Calculations on Ge on Si's site next to interstitial H in α-quartz SiO2 (space group P3221) (charge 0, spin 1/2, about C1 symmetry, nucleus: O with 2 Si at 1.61 to 1.62 Å, 3.25 Å from the atom with the most spin) with PBEsol on HSE06 geometries (remark: this charge is never the stable one) yield a ¹⁷O A_iso of -6.83 MHz, a ¹⁷O anisotropic HFCC A_aniso (A∥ = A_iso + 2A_aniso) of -1.33 MHz, a ¹⁷O CQ of -5.11 MHz and an integrated spin magnetization in the atom's Voronoi volume of 0.017 electrons.